Simulation summary

* Ru₆Ti₅As in No. 71, (0 0 1) facet, t_film = 6.4 Å: GGA-PBEsol surface formation energy 2.93 J/m2
* TiNb2 in Cmcm, (001) surface, 11.9 Å film: SevenNet-0 (machine-learned potential) surface formation energy 2.07 J/m2
* YNi2Ga in R-3m, (11-20) surface, 12.3 Å film: GGA-PBEsol surface formation energy 1.73 J/m2
* ZnCd₂SeTe₂ in No. 119, (1 0 0) facet, t_film = 8.8 Å: optB88-vdW surface formation energy 0.36 J/m2
* LuCsTe₂ in No. 166, (112̄0) facet, t_film = 8.8 Å: PET-OMAD-S (machine-learned potential) surface formation energy 0.28 J/m2
* B₃N₂As in No. 119, (1 0 0) facet, t_film = 5.7 Å: GGA-PBEsol surface formation energy 0.73 J/m2
* LaSb₂ in No. 14, (0 1 0) facet, t_film = 14.5 Å: r²SCAN (remark: doubtful: it includes the strain energy of another functional's geometry) surface formation energy 0.68 J/m2
* Cu₃Pt in No. 139, (1 0 0) facet, t_film = 3.7 Å: MACE-MPA-0 (machine-learned potential) surface formation energy 1.50 J/m2
* CoW in No. 166, (101̄0) facet, t_film = 4.6 Å: HSE (remark: doubtful: it includes the strain energy of another functional's geometry) surface formation energy 3.07 J/m2
* Ga₂PSb in No. 122, (1 1 0) facet, t_film = 4.1 Å: HSE surface formation energy 0.49 J/m2
* SnTi₃ in No. 63, (0 1 0) facet, t_film = 15.6 Å: rev-vdW-DF2 (remark: doubtful: it includes the strain energy of another functional's geometry) surface formation energy 1.66 J/m2
* ScSrAs in No. 129, (1 0 0) facet, t_film = 19.1 Å: r²SCAN+D3(BJ)-ATM surface formation energy 0.96 J/m2
* MgPd3P in P21/m, (010) surface, 7.8 Å film: r²SCAN surface formation energy 1.10 J/m2
* LiBaBi in P4/nmm, (100) surface, 7.5 Å film: GGA-PBEsol surface formation energy 0.61 J/m2
* Ba₂PN₃ in No. 2, (0 0 1) facet, t_film = 6.3 Å: r²SCAN+D3(BJ)-ATM+SOC (remark: doubtful: it includes the strain energy of another functional's geometry) surface formation energy 0.87 J/m2
* Te in P3121, (0001) surface, 7.9 Å film: r²SCAN surface formation energy 0.55 J/m2
* Al₃Ga₂Zr in No. 15, (0 0 1) facet, t_film = 7.8 Å: r²SCAN surface formation energy 0.79 J/m2
* CaAuIn in Pnma, (100) surface, 14.6 Å film: HSE (remark: doubtful: it includes the strain energy of another functional's geometry) surface formation energy 0.88 J/m2
* In₃Rh₂Sc₃ in No. 189, (101̄0) facet, t_film = 19.2 Å: HISS (remark: doubtful: it includes the strain energy of another functional's geometry) surface formation energy 1.53 J/m2
* RhAl6Ge2 in P-62m, (10-10) surface, 5.8 Å film: GGA-PBEsol surface formation energy 0.92 J/m2
* Ru₃Nb₅ in No. 123, (1 1 0) facet, t_film = 9.0 Å: WC (remark: doubtful: it includes the strain energy of another functional's geometry) surface formation energy 2.46 J/m2
* Ga₄Fe₄Y₃ in No. 217, (0 0 1) facet, t_film = 3.6 Å: HSE12 (remark: doubtful: it includes the strain energy of another functional's geometry) surface formation energy 1.24 J/m2
* Cd₅S₃Te₂ in No. 44, (1 0 0) facet, t_film = 4.3 Å: GGA-PBEsol surface formation energy 0.28 J/m2
* Au₂InSb in No. 187, (112̄0) facet, t_film = 8.6 Å: MACE-MPA-0 (machine-learned potential) surface formation energy 0.50 J/m2